First-principles data

Compound  Space group  Case  Method  Remark  Result
Pd7In  I4/mmm, no. 139  -  r²SCAN-L  -  DOS near E_F (about ±0.2 eV) 1.242 states/eV per atom
NiBiTe (11-20) surface  P3m1, no. 156  thickness t = 4.0 Å  DFT (LDA)  doubtful  DOS near E_F (about ±0.2 eV) 0.897 states/eV per atom
Mn2GaGe  I4mm, no. 107  -  DFT-PBEsol  -  DOS near E_F (about ±0.2 eV) 0.651 states/eV per atom; avg. Fermi velocity v_F 1.973 10⁵ m/s; spin polarisation in the vicinity of the Fermi level 4.54 %
Pd2AsTe (010) surface  P21/c, no. 14  thickness t = 6.4 Å  AM05  -  DOS near E_F (about ±0.2 eV) 0.604 states/eV per atom
AgIn5  P4/mmm, no. 123  -  HISS  -  DOS near E_F (about ±0.2 eV) 0.395 states/eV per atom
CaNi2In2  C2/m  (001) surface, 9.7 Å film  r²SCAN+rVV10  doubtful  DOS near E_F (about ±0.2 eV) 0.637 states/eV per atom
ScAuIn (11-20) surface  P-6m2, no. 187  thickness t = 7.0 Å  DFT-HSE06  -  DOS near E_F (about ±0.2 eV) 0.430 states/eV per atom
AgCu2  -  (11-20)-cut slab, slab thickness ca. 8 Å, Miller indices {211} referred to the underlying cubic lattice  DFT-r2SCAN  -  DOS near E_F (about ±0.2 eV) 0.288 states/eV per atom
CoSn  P63/mmc  -  DFT-r2SCAN  -  DOS near E_F (about ±0.2 eV) 0.862 states/eV per atom; avg. Fermi velocity v_F 3.404 10⁵ m/s
Cu8Al  I4/mmm, no. 139  -  DFT (LDA)  -  DOS near E_F (about ±0.2 eV) 0.325 states/eV per atom
CaTl3  Pm-3m, no. 221  -  r²SCAN+SOC  -  DOS near E_F (about ±0.2 eV) 0.465 states/eV per atom; avg. Fermi velocity v_F 7.952 10⁵ m/s
Y5InSe4 (110) surface  I4/m, no. 87  thickness t = 12.9 Å  BLYP  -  DOS near E_F (about ±0.2 eV) 0.397 states/eV per atom